compound, system, functional, remark, charge state of lowest formation energy over the whole Si band gap [e]
an O vacancy with added 2 F near the interface of SiO2 on Si(001) (model 2), 0.2 Å into the amorphous SiO2 from interface 1, r²SCAN, one site in one model; shallow levels aren't counted, 0.00
O interstitial near the interfaces of a HfO2/SiO2/Si(001) gate stack, "3.5 Å into the Si from interface 1, the upper (001) face of Si against SiO2, bonded to 2 Si at charge 0", TASK, one site in one model; shallow levels aren't counted, 0.00
near-interface N dangling bond back-bonded to two Si for Si3N4 on Si(001), 0.1 Å from interface 2 on the Si side, r²SCAN, one site in one model; shallow levels aren't counted, -1
Si4O5N2 on Si(001), "Si dangling bond (backed by three Si, a model of the Pb1 centre) with added H near the interface, 1.1 Å into the Si from interface 2", r²SCAN, one site in one model; shallow levels aren't counted; a lower structure may be missing, 0.00
Si dangling bond with two Si back bonds and one O back bond near the Si(001)/Al2O3 interface after F addition, 0.6 Å into the silicon from its lower (001) interface with Al2O3 (interface 2), r²SCAN, one site in one model; shallow levels aren't counted; a lower structure may be missing, 0.00
an O vacancy near the interface of HfO2 on Si(001), "0.3 Å into the amorphous HfO2 from interface 1, the upper (001) face of Si against HfO2", HSE, one site in one model; shallow levels aren't counted; the defect moves or rebonds away from this site; a nearby site is lower, 0.00